At the r²SCAN level, Au2Ag3Sc3 (space group P-62m, no. 189) shows a N(EF) with SOC of 0.50 per eV per atom.
According to r²SCAN, YCuSn (space group P63/mmc) has an electric field gradient Vzz at Sn of 3.02 ×10²¹ V/m² and an asymmetry parameter of the electric field gradient at Sn of 0.00.
According to r²SCAN+rVV10, InBa3O (space group Pm-3m, no. 221) has an ε2^inter(3 eV) of 4.4 and an ε2^inter(5 eV) of 3.3.
At the r²SCAN level, CuSrKH4 (space group P21/m, no. 11) shows a stiffness matrix element C44 of 8.3 GPa, a stiffness matrix element C55 of 6.7 GPa, a stiffness matrix element C66 of 17.9 GPa, a stiffness matrix element C15 of -4.8 GPa, a stiffness matrix element C25 of -2.7 GPa and a stiffness matrix element C35 of -4.5 GPa.